When Sr₂HfZrS₅O (#8) is calculated with MACE-MPA-0 (machine-learned potential), the average volume per atom is 22.0 Å³/atom.

We ran PET-OMAD-S (machine-learned potential) on TiNbSi4 (F222) and found that its average volume per atom is 14.1 Å³/atom.

We ran DFT (r2SCAN) on ordered Sc₀.₄In₀.₄Al₀.₂N (#160) and found that its average volume per atom is 11.3 Å³/atom.

We ran DFT (r2SCAN) on BaSrPb2O6 (Imm2) and found that its average volume per atom is 15.4 Å³/atom.